NbMo3Se6Te2 (space group P1), Sb substituting for Se (site 1 of 6), 1 in 12
functional: r²SCAN+D3(BJ)-ATM
remark: doubtful: the average over energy may be far from the value at the Fermi level itself, and can even change the other way
density of states within about 0.4 eV of the Fermi energy: 0.426 states/eV per atom